DFT results

We ran DFT-r2SCAN on Ca1 Ge6 Mn6 [P6/mmm, no. 191] and found that its elastic constant (C11) is 243 GPa, its elastic constant (C12) is 54.3 GPa, its elastic constant (C13) is 58.7 GPa, its elastic constant (C33) is 281 GPa and its elastic constant (C44) is 78.1 GPa. We ran r2SCAN+U on Co1 Mg1 O4 Pd1 [Imma, no. 74] and found that its elastic constant (C11) is 237 GPa, its elastic constant (C12) is 89.7 GPa, its elastic constant (C13) is 131 GPa, its elastic constant (C22) is 285 GPa, its elastic constant (C23) is 137 GPa and its elastic constant (C33) is 213 GPa. When Sc3Hf4TiN8 [R-3m] is calculated with DFT-r2SCAN, the elastic constant (C11) is 498 GPa, the elastic constant (C12) is 122 GPa, the elastic constant (C13) is 131 GPa, the elastic constant (C33) is 477 GPa, the elastic constant (C44) is 192 GPa and the elastic constant (C14) is -12.1 GPa. We ran DFT-r2SCAN on Hf1 Ru1 Zr4 [C2/m, no. 12] and found that its elastic constant (C44) is 54.4 GPa, its elastic constant (C55) is 49.5 GPa, its elastic constant (C66) is 54.5 GPa, its elastic constant (C15) is 7.9 GPa, its elastic constant (C25) is -1.4 GPa and its elastic constant (C35) is -4.5 GPa. We ran DFT-r2SCAN on YTaO4 [P21/c] and found that its elastic constant (C44) is 138 GPa, its elastic constant (C55) is 102 GPa, its elastic constant (C66) is 153 GPa, its elastic constant (C15) is 42.2 GPa, its elastic constant (C25) is -22.6 GPa and its elastic constant (C35) is 41.7 GPa. We ran DFT-r2SCAN on B-type thulium disilicate and found that its elastic constant (C44) is 36.4 GPa, its elastic constant (C55) is 62.1 GPa, its elastic constant (C66) is 61.6 GPa, its elastic constant (C14) is -1.3 GPa, its elastic constant (C15) is 21.0 GPa and its elastic constant (C16) is 11.6 GPa. We ran DFT-r2SCAN on CaLu2O4 [Cmcm] and found that its elastic constant (C11) is 318 GPa, its elastic constant (C12) is 67.0 GPa, its elastic constant (C13) is 57.2 GPa, its elastic constant (C22) is 269 GPa, its elastic constant (C23) is 111 GPa and its elastic constant (C33) is 231 GPa. We ran DFT-r2SCAN on Nb1 Ni1 Pt1 Rh1 [I-4m2, no. 119] and found that its elastic constant (C11) is 343 GPa, its elastic constant (C12) is 218 GPa, its elastic constant (C13) is 204 GPa, its elastic constant (C33) is 378 GPa, its elastic constant (C44) is 127 GPa and its elastic constant (C66) is 174 GPa.